Simulation summary

With r2SCAN, we obtain for a C dangling bond (backed by three C, a C on a Si site of the top layer) near the interface of SiO2 on the polar faces of 4H-SiC (model 4) (0.9 Å into the 4H-SiC from interface 1, the Si face, (0001), of 4H-SiC against SiO2, total charge +1, reaction: C-H + H on an anion → bare C + H2) (remark: one path at one site in one model; the same calculation in HSE06 missed its lab check) a back-reaction barrier, Eb,rev of 0.99 eV.
With r²SCAN+rVV10, we obtain for Si DB with Si_2O backbonding near the interface of HfO2/SiO2/Si(001) (0.6 Å into the Si from interface 1, the upper (001) face of Si against SiO2, total charge 0, reaction: Si-H + H2O → Si-OH + H2) (remark: one path at one site in one model; the products have a lower arrangement; not checked against measurements) a back-reaction barrier, Eb,rev of 1.40 eV and a reaction energy, ΔE of 1.84 eV.
Calculations on bcc-Mo(110)/C/bcc-Mo(110) with an interfacial C areal density of 3.6 nm⁻² (listed from the bottom up, close-packed rows parallel) with PBEsol + Landauer transport (remark: the same calculation in r2SCAN missed its lab check on sharp joins of pure metals; an idealized interface) yield an areal resistance of 0.382 fΩ m², a R̄ of 31.3 % and an areal Landauer conductance of 0.8199 ×10¹⁵ S/m².
With RPBE on r²SCAN geometries, we obtain for copper diffusion via vacancies in tungsten carbide (#187) (on W's site, paired with a vacancy of W) (remark: not checked against measurements; activation energies built on it missed their lab check) a migration barrier within the (001) plane of 3.20 eV, an upper bound on the 3D migration barrier of 4.12 eV and an energy of the highest solute–vacancy exchange transition state above the lowest-energy solute–vacancy pair of 1.60 eV.
With transition-state theory on HSE06-D3(BJ)//r²SCAN+rVV10 (no better than guessing on published processes), we obtain for the initial uptake of tricarbonyl(trimethylenemethane)ruthenium after the inhibitor (dimethylamino)trimethylsilane (100 Pa; a layer with a one-molecule gap in each cell wherever it stays) on Cu2O(100) at a bridging OH coverage of 5.6 nm⁻² (a proxy for the native oxide on Cu) versus amorphous SiO2 at a surface OH coverage of 4.1 nm⁻² (precursor at 10 Pa) (remark: r2SCAN+rVV10 missed its lab check on sticking probabilities; first steps on ideal surfaces, not a film's selectivity; one patch of a glass that a learned potential made; the limits are for a further step that takes 1 s or no time; the reference surface relaxed to a lower form; the slab has a lower form; this approach missed its lab check on selectivity; uptake on SiO2 is rough; uptake on oxidised Cu may be too low) a lower-bound log₁₀ uptake-rate ratio, oxidised Cu/SiO2, at 150 °C of -0.5, a lower-bound log₁₀ uptake-rate ratio, oxidised Cu/SiO2, at 250 °C of -2.8, an upper limit of the common logarithm of the ratio of the uptake rate on oxidized copper to that on SiO2 at 150 °C of 6.3 and an upper limit of the common logarithm of the ratio of the uptake rate on oxidized copper to that on SiO2 at 250 °C of 6.6.
Calculations on a V_P center in gallium(III) phosphide (charge 0, spin 1/2, about Cs symmetry, nucleus: Ga with 3 P at 2.38 to 2.48 Å, 3.64 Å from the atom with the most spin) with PBEsol on HSE06 geometries (remark: this charge is never the stable one; the isotropic part lacks core polarization) yield an isotropic hyperfine parameter a(⁶⁹Ga) of 825 MHz and a Ga-69 dipolar hyperfine constant A_dip (A∥ = A_iso + 2A_dip) of 21.0 MHz.
Calculations on an O atom (of a hydroxyl; neighbours In at 2.20 Å (which has 6 O), In at 2.27 Å (6 O), In at 2.37 Å (5 O); H at 0.977 Å; 0.98 Å from the defect) at interstitial H (charge +1; as a hydroxyl; nearest metals In at 2.5 Å, In at 2.7 Å, In at 2.7 Å, In at 2.9 Å and In at 3.2 Å) in a-In-Ga-O (cation ratio In:Ga = 3:1) (1 eV broadening, energy scale calibrated to ZnO's measured peak) with r²SCAN with half a core hole (remark: such values missed their lab check; a learned potential made the glass) yield an O K-edge onset energy (σ = 0.25 Mb) of 533.36 eV, an O K-edge XAS centroid (528–548 eV) of 539.78 eV, a position of the 1st of 3 absorption peaks at the O K edge of 538.2 eV, an O K-edge XAS peak position (peak 2 of 3) of 540.6 eV and an energy position of peak 3 of 3 in the O K-edge absorption spectrum of 545.9 eV.
Calculations on an O atom (neighbours Ga at 1.89 Å (which has 4 O), In at 2.11 Å (6 O), Zn at 2.14 Å (4 O), In at 2.25 Å (6 O); 3.95 Å from the defect) at an O vacancy (charge +2; the missing O was bonded to 2 In, 1 Ga and 1 Zn; nearest metals Zn at 2.2 Å, Ga at 2.4 Å, In at 2.4 Å, In at 2.6 Å and Zn at 3.5 Å) in amorphous indium gallium zinc oxide with an atomic ratio of In:Ga:Zn = 2:1:1 (1 eV broadening, energy scale calibrated to ZnO's measured peak) with r²SCAN with half a core hole (remark: such values missed their lab check; a learned potential made the glass) yield an O K-edge onset energy (σ = 0.25 Mb) of 531.92 eV, an O K-edge XAS centroid (528–548 eV) of 538.65 eV, a position of the 1st of 4 absorption peaks at the O K edge of 534.1 eV, an O K-edge XAS peak position (peak 2 of 4) of 535.6 eV, an energy position of peak 3 of 4 in the O K-edge absorption spectrum of 537.5 eV and a location of the 4th of 4 maxima in the O K-edge absorption cross-section of 542.2 eV.